PBE0@PBE gives a sheet of MoSSe (under an in-plane biaxial strain of -2%) (remark: doubtful) an electron affinity of 2.9 eV.
HSE06 predicts that a sheet of Sc₅BiSe₂Te₇ (remark: doubtful) has an electron affinity of 4.6 eV.
PBEsol gives a sheet of ScCl₃ an electron affinity of 4.2 eV.
r2SCAN gives a sheet of Sb₂AsPS₈ an electron affinity of 4.6 eV.
HSE06@PBE predicts that a sheet of GaIn₅S₆ (remark: doubtful) has an electron affinity of 4.2 eV.
HSE06 gives a sheet of ZnHgBr₄ (lattice parameters set to HgZnCl₄ values) an electron affinity of 4.4 eV.
PBEsol gives a sheet of SnZrS₄ (lattice parameters set to ZrSnSe₄ values) an electron affinity of 6.3 eV.
HSEsol gives a sheet of ScSbSeTe2 (remark: doubtful) an electron affinity of 4.6 eV.